DFT results

We ran B3LYP-D4/C-PCM with 12 explicit outer waters on [Ni(C6H4O2)(OH)(H2O)3]- (solvent: water) (octahedral, triplet, ligand bound by 2 phenolic O; ligand, in any protonation state: catecholate) and found that its mean bond length from Ni to the ligand's phenolic O is 2.062 Å, its average Ni–O distance to the hydroxo ligands is 2.048 Å, its d_avg(Ni–OH₂) is 2.162 Å, its number of solute–H···OH₂ hydrogen bonds to the outer waters is 6 and its no. of H-bonds accepted from outer H₂O is 8.